| formula | symmetry | method | result |
|---|---|---|---|
| Lu2CrO6 | P21/m | r2SCAN+U | calculated smallest direct band-gap energy E$_{g}$,dir 1.94 eV |
| ZrGe$_{2}$ | Cmcm, orthorhombic | r²SCAN | mass per unit volume 7.17 g/cm³; formation energy ΔE$_{cp}$ relative to the most competing phases -43 meV/atom; energy of cohesion 5.11 eV atom⁻¹; DOS(E$_{F}$) 0.26 per eV per atom |